Computed values

r2SCAN meta-GGA gives Cᵢ in orthorhombic iridium silicide IrSi [Pnma] (most favorable position, C surrounded by 3 Ir and 2 Si atoms) a nearest C–Ir separation of 1.94 Å, a nearest C–Si separation of 1.95 Å and a C offset from the nearest ideal Si position of 1.61 Å. r2SCAN meta-GGA gives high-Σ asymmetric grain boundary in fcc Ir (Σ75, 52.2°, planes (3 4̄ 0)/(2 1̄1 10)) with interstitial C (site ranked 51 of 160 by stability with a machine-learned interatomic potential (1 = most stable), 0.9 solute atoms/nm²) a shortest C-Ir contact of 1.92 Å, a net atomic charge of the C solute from Bader analysis of -0.54 e and a volume of the C solute's Voronoi cell of 10.2 Å^3.